DFT results

Calculations on amorphous Si57Sr22Zr15Al6 oxide with r2SCAN+rVV10 (remark: a learned potential made the glass; this method failed its lab check; its conductivities tend to be low) yield a k_AF (T = 600 K) of 0.800 W/(m K).

With r2SCAN+rVV10, we obtain for amorphous La–Hf–Zr–O (13.9 at.% La, 11.8 at.% Hf, 10 at.% Zr and 64.3 at.% O) (remark: a learned potential made the glass; this method failed its lab check; its conductivities tend to be low) a k_AF (T = 100 K) of 0.410 W/(m K), a k_AF (T = 150 K) of 0.560 W/(m K), a k_AF (T = 200 K) of 0.666 W/(m K), a k_AF (T = 250 K) of 0.740 W/(m K), a k_AF (T = 400 K) of 0.850 W/(m K) and a k_AF (T = 500 K) of 0.883 W/(m K).

With r2SCAN+rVV10, we obtain for amorphous Si:H (58 at.% Si and 42 at.% H, 2.048 g/cm3) (remark: a learned potential made the glass; this method failed its lab check; its conductivities tend to be low) a k_AF (T = 600 K) of 0.589 W/(m K).

Calculations on amorphous Si–B–O–N (33.4 at.% Si, 8.3 at.% B, 16.3 at.% O and 42 at.% N) with r2SCAN+rVV10 (remark: a learned potential made the glass; this method failed its lab check; its conductivities tend to be low) yield a k_AF (T = 100 K) of 0.456 W/(m K), a k_AF (T = 150 K) of 0.732 W/(m K), a k_AF (T = 200 K) of 0.948 W/(m K), a k_AF (T = 250 K) of 1.11 W/(m K), a k_AF (T = 400 K) of 1.40 W/(m K) and a k_AF (T = 500 K) of 1.51 W/(m K).

With r2SCAN+rVV10, we obtain for amorphous Ge39Sb23S38 (remark: a learned potential made the glass; this method failed its lab check; its conductivities tend to be low) a k_AF (T = 600 K) of 0.204 W/(m K).

With r2SCAN+rVV10, we obtain for amorphous SiSe3 (remark: a learned potential made the glass; this method failed its lab check; its conductivities tend to be low) a k_AF (T = 100 K) of 0.116 W/(m K), a k_AF (T = 150 K) of 0.127 W/(m K), a k_AF (T = 200 K) of 0.133 W/(m K), a k_AF (T = 250 K) of 0.137 W/(m K), a k_AF (T = 400 K) of 0.143 W/(m K) and a k_AF (T = 500 K) of 0.145 W/(m K).

Calculations on amorphous In–Hf–O (30.8 at.% In, 7.7 at.% Hf and 61.5 at.% O) with r2SCAN+rVV10 (remark: a learned potential made the glass; this method failed its lab check; its conductivities tend to be low) yield a k_AF (T = 600 K) of 0.887 W/(m K).

With r2SCAN+rVV10, we obtain for amorphous Zn–Si–W–In–O (16.1 at.% Zn, 11 at.% Si, 7.3 at.% W, 2.2 at.% In and 63.4 at.% O) (remark: a learned potential made the glass; this method failed its lab check; its conductivities tend to be low) a k_AF (T = 100 K) of 0.347 W/(m K), a k_AF (T = 150 K) of 0.441 W/(m K), a k_AF (T = 200 K) of 0.501 W/(m K), a k_AF (T = 250 K) of 0.543 W/(m K), a k_AF (T = 400 K) of 0.617 W/(m K) and a k_AF (T = 500 K) of 0.643 W/(m K).

With r2SCAN+rVV10, we obtain for amorphous Ta–Hf–O (20.4 at.% Ta, 9.6 at.% Hf and 70.1 at.% O) (remark: a learned potential made the glass; this method failed its lab check; its conductivities tend to be low) a k_AF (T = 100 K) of 0.342 W/(m K), a k_AF (T = 150 K) of 0.457 W/(m K), a k_AF (T = 200 K) of 0.544 W/(m K), a k_AF (T = 250 K) of 0.608 W/(m K), a k_AF (T = 400 K) of 0.721 W/(m K) and a k_AF (T = 500 K) of 0.759 W/(m K).

Calculations on amorphous AsTe (atomic ratio As:Te = 48:52) with r2SCAN+rVV10 (remark: a learned potential made the glass; this method failed its lab check; its conductivities tend to be low) yield a k_AF (T = 100 K) of 0.124 W/(m K), a k_AF (T = 150 K) of 0.129 W/(m K), a k_AF (T = 200 K) of 0.130 W/(m K), a k_AF (T = 250 K) of 0.131 W/(m K), a k_AF (T = 400 K) of 0.132 W/(m K) and a k_AF (T = 500 K) of 0.133 W/(m K).

Calculations on amorphous Ti–Si–O (29.7 at.% Ti, 3.7 at.% Si and 66.7 at.% O) with r2SCAN+rVV10 (remark: a learned potential made the glass; this method failed its lab check; its conductivities tend to be low) yield a k_AF (T = 600 K) of 1.32 W/(m K).

With r2SCAN+rVV10, we obtain for amorphous Si60Mg40 oxide (remark: a learned potential made the glass; this method failed its lab check; its conductivities tend to be low) a k_AF (T = 100 K) of 0.488 W/(m K), a k_AF (T = 150 K) of 0.701 W/(m K), a k_AF (T = 200 K) of 0.848 W/(m K), a k_AF (T = 250 K) of 0.950 W/(m K), a k_AF (T = 400 K) of 1.12 W/(m K) and a k_AF (T = 500 K) of 1.18 W/(m K).

Calculations on amorphous Si78Al22 oxynitride with 76% N with r2SCAN+rVV10 (remark: a learned potential made the glass; this method failed its lab check; its conductivities tend to be low) yield a k_AF (T = 600 K) of 1.73 W/(m K).

With r2SCAN+rVV10, we obtain for amorphous SiN0.075 (2.264 g/cm3) (remark: a learned potential made the glass; this method failed its lab check; its conductivities tend to be low) a k_AF (T = 100 K) of 0.457 W/(m K), a k_AF (T = 150 K) of 0.606 W/(m K), a k_AF (T = 200 K) of 0.690 W/(m K), a k_AF (T = 250 K) of 0.739 W/(m K), a k_AF (T = 400 K) of 0.802 W/(m K) and a k_AF (T = 500 K) of 0.819 W/(m K).

With r2SCAN+rVV10, we obtain for amorphous GeTeSe (atomic ratio Ge:Te:Se = 23:9:68) (remark: a learned potential made the glass; this method failed its lab check; its conductivities tend to be low) a k_AF (T = 600 K) of 0.132 W/(m K).

With r2SCAN+rVV10, we obtain for amorphous Si69Al17Ca14 oxide (remark: a learned potential made the glass; this method failed its lab check; its conductivities tend to be low) a k_AF (T = 600 K) of 1.13 W/(m K).

Calculations on amorphous Zn74Si14In12 oxide with r2SCAN+rVV10 (remark: a learned potential made the glass; this method failed its lab check; its conductivities tend to be low) yield a k_AF (T = 600 K) of 0.791 W/(m K).

Calculations on amorphous Zr oxynitride with 45% N with r2SCAN+rVV10 (remark: a learned potential made the glass; this method failed its lab check; its conductivities tend to be low) yield a k_AF (T = 600 K) of 1.20 W/(m K).

Calculations on amorphous Sn–Zn–Al–O (22.8 at.% Sn, 12.5 at.% Zn, 2.7 at.% Al and 62 at.% O) with r2SCAN+rVV10 (remark: a learned potential made the glass; this method failed its lab check; its conductivities tend to be low) yield a k_AF (T = 100 K) of 0.446 W/(m K), a k_AF (T = 150 K) of 0.595 W/(m K), a k_AF (T = 200 K) of 0.699 W/(m K), a k_AF (T = 250 K) of 0.772 W/(m K), a k_AF (T = 400 K) of 0.887 W/(m K) and a k_AF (T = 500 K) of 0.922 W/(m K).

With r2SCAN+rVV10, we obtain for amorphous Y39Ta36Ti25 oxide (remark: a learned potential made the glass; this method failed its lab check; its conductivities tend to be low) a k_AF (T = 600 K) of 0.974 W/(m K).

With r2SCAN+rVV10, we obtain for amorphous SiB1.15C0.35 (2.492 g/cm3) (remark: a learned potential made the glass; this method failed its lab check; its conductivities tend to be low) a k_AF (T = 100 K) of 0.427 W/(m K), a k_AF (T = 150 K) of 0.629 W/(m K), a k_AF (T = 200 K) of 0.763 W/(m K), a k_AF (T = 250 K) of 0.852 W/(m K), a k_AF (T = 400 K) of 0.985 W/(m K) and a k_AF (T = 500 K) of 1.02 W/(m K).

With r2SCAN+rVV10, we obtain for amorphous Al51Si25Zr24 oxide (remark: a learned potential made the glass; this method failed its lab check; its conductivities tend to be low) a k_AF (T = 100 K) of 0.443 W/(m K), a k_AF (T = 150 K) of 0.656 W/(m K), a k_AF (T = 200 K) of 0.815 W/(m K), a k_AF (T = 250 K) of 0.930 W/(m K), a k_AF (T = 400 K) of 1.13 W/(m K) and a k_AF (T = 500 K) of 1.19 W/(m K).

With r2SCAN+rVV10, we obtain for amorphous Sc49Zr30Hf21 oxide (remark: a learned potential made the glass; this method failed its lab check; its conductivities tend to be low) a k_AF (T = 100 K) of 0.474 W/(m K), a k_AF (T = 150 K) of 0.689 W/(m K), a k_AF (T = 200 K) of 0.843 W/(m K), a k_AF (T = 250 K) of 0.950 W/(m K), a k_AF (T = 400 K) of 1.11 W/(m K) and a k_AF (T = 500 K) of 1.16 W/(m K).

Calculations on amorphous Zr–Sr–O (23.1 at.% Zr, 15.4 at.% Sr and 61.5 at.% O) with r2SCAN+rVV10 (remark: a learned potential made the glass; this method failed its lab check; its conductivities tend to be low) yield a k_AF (T = 100 K) of 0.432 W/(m K), a k_AF (T = 150 K) of 0.579 W/(m K), a k_AF (T = 200 K) of 0.679 W/(m K), a k_AF (T = 250 K) of 0.747 W/(m K), a k_AF (T = 400 K) of 0.848 W/(m K) and a k_AF (T = 500 K) of 0.878 W/(m K).